Computed values

## B1 lanthanum monoarsenide, calcium-on-lanthanum substitution, 6.25% Ca-doped
PBE results
average DOS within approximately ±0.4 eV of the Fermi level: 0.212 states/eV per atom

## Zr2InC MAX phase (space group P63/mmc), neutral N interstitial, 32-atom cell
PBEsol results
average DOS within approximately ±0.4 eV of the Fermi level: 0.361 states/eV per atom